First-principles data

At the HSE06 level, V_O–In_Hf in monoclinic HfO2 (O sublattice position coordinated by 3 Hf atoms, mean separation 2.08 Å, total spin magnetization 0 μB (charge state -1), 1 μB (charge state -2)) (remark: such energies were too low in their lab check) shows an E_opt (vertical), electron photoionization to the conduction band from charge -2 of 1.13 eV.